Calculated properties

AuSbTe in C2/c, (001) surface, ending in Sb over Au, from the bulk band edges
functional: HSE06
electron affinity: 4.63 eV

BaYAuTeSe2 in Cmcm, (001) surface, ending in half a plane of BaAuTe over Se, from the bulk band edges
functional: HSE06
electron affinity: 3.57 eV